| Crystal | Space group | Case | measured | Theory | Remark | Static dielectric constant |
|---|---|---|---|---|---|---|
| wurtz-stannite Ag2CdSiS4 | - | (010) in-plane biaxial strain of -1.2% | - | DFT (PBEsol) | doubtful | 9.5 |
| LiTiIrSi | F-43m, #216 | - | - | DFT (PBEsol) | doubtful | 29.8 |
| rock salt strontia | - | -0.8% axial strain in the [111] direction | unstrained SrO (Fm-3m): static permittivity = 13.3 (273 K, at 2 MHz) | DFT (PBEsol) | - | 19.0 |
| SrSnHgO2Br2 | Cm | on the lattice of SrSnHgO2Cl2 | - | r2SCAN meta-GGA | - | 13.5 |